Simulation summary

DFT (r2SCAN) run on Sc2S2Se (I-4m2, no. 119), (100) surface, 5.7 Å thin film finished: surface formation energy = 0.60 J m⁻²
DFT (PBE) run on Al2CuMg, (001) thin film, approx. thickness 7 Å, Tl instead of the outermost Al finished: E_vac − EF = 4.10 eV
vdW-DF-cx run on ordered GeTe0.75Se0.25, two-dimensional structure finished: ionization energy = 4.44 eV
DFT (PBEsol) run on BiLi2AsO6 (R3, no. 146) finished: a-axis length = 5.188 Å, unit cell dimension c = 14.15 Å
DFT (r2SCAN) run on ordered Sn0.5Ge0.25Si0.25 (P3m1, no. 156), phosphorus substituting for silicon (next to 1 Ge and 3 Sn), 1 out of 8 finished: electronic density of states near the Fermi level (within about 0.4 eV) = 0.160 states/eV per atom
PBE+D3 run on ordered InSe0.5S0.5 (R3m, no. 160) finished: effective mass of electrons = 0.10 m0
AM05 run on NiPtV (C2/c, no. 15), (001) surface, 6.4 Å thin film finished: E_vac − EF = 5.04 eV
GLLB-SC run on zincblende GaAs, (110) surface, 4.1 Å thin film finished: calculated direct gap Eg,dir = 2.611 eV [lab value: bulk GaAs (sphalerite, F-43m): band gap = 1.43 eV (at Γ)]
HSE06@PBE run on Janus SnSSe (P3m1, no. 156), two-dimensional structure, 2 monolayers (remark: doubtful) finished: ionization energy = 6.31 eV
DFT (PBEsol) run on NiCo2FeB2 (Fmm2, no. 42), (110) surface, 7.2 Å thin film finished: electronic density of states near the Fermi level (within about 0.2 eV) = 0.896 states/eV per atom, spin polarisation near the Fermi level = -53.39 %, largest atomic spin magnetic moment = 2.500 Bohr magnetons
DFT (r2SCAN) run on MoB4 (Immm, no. 71) (remark: without LO-TO splitting) finished: top zone-centre optical mode = 877 cm-1
DFT (PBE) run on NbSeTe (P63mc), sheet, 3 layers (remark: doubtful) finished: E_vac − EF = 5.23 eV